Simulation summary

## slab model of the cubic HfO2 (111) surface (Fm-3m, free-standing, 5 cation layers), with 4 H2O taken up on each face per 44 Å² cell
r2SCAN+rVV10 results
remark: not checked against measurements; the film left that phase as it relaxed, and what it became depends on the search
excess stress per face along the cell's 7.13 Å edge (positive if tensile): 7.29 N/m
excess stress per face perpendicular to the cell's 7.13 Å edge (positive if tensile): -6.53 N/m
magnitude of the shear excess stress per face along the cell's 7.13 Å edge: 1.38 N/m